First-principles data

- metavariscite-type InPO4·2H2O, (010) facet, top layer H (out of OH2), then half a plane of O, OH (out of OH2) and PO: r2SCAN displacement of surface hydrogen atoms away from the middle of the slab 0.28 Å
- CNbTa (space group C2/m), (100) facet, top layer TaNb, then 2 C: r2SCAN displacement of surface niobium atoms away from the middle of the slab -0.02 Å, displacement of surface tantalum atoms away from the middle of the slab -0.04 Å
- Ca2Sb2S5 (space group P21/c), (100) surface, ending in S over Ca: r2SCAN+rVV10 displacement of surface sulfur atoms away from the middle of the slab -0.05 Å
- Ir3B2 (space group Imma), (001) surface, ending in 2 Ir over B: r2SCAN displacement of surface iridium atoms away from the middle of the slab -0.05 Å
- LuO9Ta3 (space group P2_1/m), (001) facet, top layer 2 O, then Lu: r2SCAN displacement of surface oxygen atoms away from the middle of the slab 0.01 Å
- Au4CeSi2 (space group Cmmm), (110) facet, top layer half a plane of Ce, then Au: r2SCAN displacement of surface cerium atoms away from the middle of the slab -0.24 Å
- BaPd2As2 (space group P4/mmm), (001) surface, ending in half a plane of Ba over As: r2SCAN displacement of surface barium atoms away from the middle of the slab -0.56 Å
- CdHg2S2Se (space group Cmc2_1), (110) facet, top layer HgCdSeS, then Hg2S2: r2SCAN+rVV10 displacement of surface cadmium atoms away from the middle of the slab -0.52 Å, displacement of surface selenium atoms away from the middle of the slab 0.23 Å, displacement of surface sulfur atoms away from the middle of the slab 0.14 Å, displacement of surface mercury atoms away from the middle of the slab -0.52 Å
- W3Al8 (space group C2/m), (31-2) surface, ending in W3Al8 over W3Al8: r2SCAN displacement of surface tungsten atoms away from the middle of the slab -0.15 Å
- Mg2NbRh3 (space group P-3m1), (0001) facet, top layer half a plane of Rh, then Mg: r2SCAN displacement of surface rhodium atoms away from the middle of the slab -0.41 Å
- SrZn2F6 (space group C2/m), (20-1) surface, ending in F over Zn: r2SCAN displacement of surface fluorine atoms away from the middle of the slab -0.02 Å
- Ge5N2Sr6 (space group Pmmn), (001) facet, top layer 2 Sr, then Ge: r2SCAN displacement of surface strontium atoms away from the middle of the slab -0.26 Å
- rock salt manganese monotelluride, (111) facet, top layer half a plane of Mn, then Te: r2SCAN+rVV10 displacement of surface manganese atoms away from the middle of the slab -2.36 Å
- As2BaNi2O8 (space group R-3), (01-15) facet, top layer O, then O: r2SCAN+U displacement of surface oxygen atoms away from the middle of the slab 0.04 Å
- Cd2OS (space group I-42d), (101) surface, ending in half a plane of Cd over S: r2SCAN displacement of surface cadmium atoms away from the middle of the slab -0.62 Å
- Gd2InNi2 (space group Cmmm), (010) facet, top layer half a plane of In, then Gd: r2SCAN displacement of surface indium atoms away from the middle of the slab -0.14 Å
- stannite Ag2CdS4Sn, (102) facet, top layer Ag2CdS4Sn, then Ag2CdS4Sn: r2SCAN+rVV10 displacement of surface cadmium atoms away from the middle of the slab -0.50 Å, displacement of surface tin atoms away from the middle of the slab -0.70 Å
- florenskyite (FePTi), (001) facet, top layer Fe, then P: r2SCAN displacement of surface iron atoms away from the middle of the slab -0.05 Å
- CaN2 (calcium pernitride) (space group I4/mmm), (110) facet, top layer CaN2, then CaN2: r2SCAN displacement of surface calcium atoms away from the middle of the slab -0.10 Å, displacement of surface nitrogen atoms away from the middle of the slab 0.02 Å
- Al6OSi8Sr13 (space group C2/m), (001) facet, top layer half a plane of SrO, then Si: r2SCAN displacement of surface oxygen atoms away from the middle of the slab -0.37 Å, displacement of surface strontium atoms away from the middle of the slab 0.11 Å
- B4MnPr (space group Pbam), (110) facet, top layer PrB, then B: r2SCAN displacement of surface boron atoms away from the middle of the slab -0.19 Å, displacement of surface praseodymium atoms away from the middle of the slab 0.05 Å
- PPdSm (space group P6_3/mmc), (10-10) facet, top layer half a plane of Sm, then PdP: r2SCAN displacement of surface samarium atoms away from the middle of the slab -0.41 Å
- MoO6TeZn (space group P2_12_12), (001) facet, top layer 2 O, then Mo: r2SCAN+rVV10 displacement of surface oxygen atoms away from the middle of the slab 0.00 Å
- NiAs-type chromium(II) telluride, (0001) facet, top layer half a plane of Te, then Cr: r2SCAN displacement of surface tellurium atoms away from the middle of the slab -0.10 Å